DFT results

monoclinic Li$_2$ScYS$_4$ [C2/m] by r2SCAN (remark: doubtful) -> average electron effective mass 0.55 m₀
K2ZrO3 [Pnma] by GLLB-SC -> average electron effective mass 0.59 m₀
GeC3O8 [C2], +4.5% biaxial strain in the (001) plane, other dimensions held by LDA -> average electron effective mass 0.94 m₀
P-AuBr, (001)-plane biaxial strain: +2.4%, cell clamped out of plane by PBE+D3(BJ) -> average electron effective mass 0.74 m₀